Calculations on an O atom (neighbours Ga at 1.85 Å (which has 4 O), Ga at 2.04 Å (5 O), Ga at 2.19 Å (5 O), In at 2.19 Å (7 O)) in InGaZnO4 quenched into the amorphous state at 3 K ps⁻¹ (defect-free, quenched sample 7, 1 eV broadening, energy scale calibrated to ZnO's measured peak) with LAK with a full core hole on r2SCAN geometries (remark: not checked against measurements; a learned potential made the glass) yield a X-ray absorption cross-section σ at O K-edge peak 1 of 3 of 1.06 Mb, an O K-edge XAS intensity at the top of peak 2 of 3 (as a cross section) of 0.82 Mb and a peak absorption cross section σ_peak at the oxygen K edge (3rd peak out of 3) of 0.38 Mb.